Calculated properties

The reaction O-H* + O-NbCl4* → (O)2NbCl3* + HCl (later ligand exchange; following O-H* + NbCl5 → O-NbCl4* + HCl; the grafted Nb is bonded to one O and one OH of the surface) on amorphous SiO2 with 4.1 OH per nm² (1.45 nm² cell) was studied in transition-state theory on RPBE//r2SCAN+rVV10 (remark: r2SCAN+rVV10 missed its lab check on barriers; a higher saddle may lie on the way; one patch of a glass that a learned potential made), where its log10 of the rate constant of crossing the barrier in s⁻¹ (100 °C) equals 7.1, its log10 of the rate constant of crossing the barrier in s⁻¹ (200 °C) equals 8.2, its log10 of the rate constant of crossing the barrier in s⁻¹ (300 °C) equals 8.9 and its log10 of the rate constant of crossing the barrier in s⁻¹ (400 °C) equals 9.4.